Computed values

| compound | symmetry | system | method | remark | surface energy [J/m²] |
|---|---|---|---|---|---|
| TiPdSi2 | P2_1/m, No. 11 | (010) facet, slab thickness = 7.0 Å | BLYP | doubtful: it includes the strain energy of another functional's geometry | 0.9 |